- CoAu$_{2}$In$_{2}$ [No. 156]: r2SCAN density of states within about 0.2 eV of the Fermi level 0.387 states/eV per atom, spin polarisation near the Fermi level -17.63 %, largest spin moment on one atom 1.696 μB
- TaNbCN [No. 44]: LDA+SOC density of states within about 0.2 eV of the Fermi level 0.584 states/eV per atom, mean Fermi velocity 3.134 10⁵ m/s